Formula & Symmetry & Method & Density of states within about 0.2 eV of the Fermi level [states/eV per atom] \\
\hline
AuGaSeTe & P-6m2 & DFT-LDA & 0.360 \\